Ta4Ir5Zn in P4/mmm, (110) slab, 8.1 Å film by optPBE-vdW (remark: doubtful: it includes the strain energy of another functional's geometry) => surface energy 2.66 J/m2
InHBr in C2/m, (010) slab, 13.1 Å film by PBEsol => surface energy 0.11 J/m2
Al3BP3As in Pmm2, (100) slab, 9.2 Å film by r²SCAN => surface energy 0.89 J/m2
K6AsBi in P-6m2, (11-20) slab, 14.9 Å film by r2SCAN+D3(BJ)+SOC (remark: doubtful: it includes the strain energy of another functional's geometry) => surface energy 0.34 J/m2